Within HSE06 hybrid DFT, cadmium at a substitutional site in cubic C (carbon) (space group Fd-3m) (charge -1, spin 1/2, about C3v symmetry, nucleus: C with 3 C at 1.48 to 1.50 Å and 1 Cd at 1.90 Å, 3.09 Å from the atom with the most spin, mean of 3 alike) is found to have an isotropic ¹³C hyperfine coupling a of 4.41 MHz, an axial ¹³C hyperfine coupling b (A∥ = a + 2b) of 6.53 MHz, a net spin on the atom (in its Voronoi cell) of 0.049 electrons, a net s spin on the atom (in its PAW sphere) of 0.002 electrons and a net p spin on the atom (in its PAW sphere) of 0.032 electrons. Aluminum at the silicon position paired with a carbon-on-silicon antisite in 4H-carborundum (4H polytype, charge 0, spin 1/2, on the quasi-cubic site of Si and the quasi-cubic site of Si, about C1 symmetry, nucleus: C with 4 C at 1.59 to 1.68 Å, part of the defect, 1.59 Å from the atom with the most spin) was studied in PBEsol on HSE06 geometries, where its isotropic ¹³C hyperfine coupling a equals -9.09 MHz, its axial ¹³C hyperfine coupling b (A∥ = a + 2b) equals 1.07 MHz and its net spin on the atom (in its Voronoi cell) equals 0.004 electrons.